* added Na atom in a-CaMgSi2O6, charge state q = +1, arithmetic mean over cells: DFT-r2SCAN (remark: not checked against measurements; a learned potential made the glass) migration barrier over 10 Å from the lowest-energy site 1.87 eV